First-principles data

crystal & space group & method & crystal density [g cm⁻³] & average nearest-neighbor distance [angstrom] & cell parameter a [angstrom] & unit-cell parameter b [angstrom] & lattice parameter c [angstrom] & conventional unit cell angle β [deg] \\
\hline
ordered SiTe1.5S0.5 & C2, No. 5 & GGA-PBE & 4.030 & 2.360 & 11.25 & 6.469 & 6.200 & 120.7 \\